Computed values

IrPdPt7Pb (I4/mmm, No. 139)
functional: r2SCAN
shear modulus: 62 GPa
Young's modulus: 169 GPa

Ge2Si7Cl (R-3m, No. 166)
functional: r2SCAN+rVV10
volume: 21.4 Å³ per atom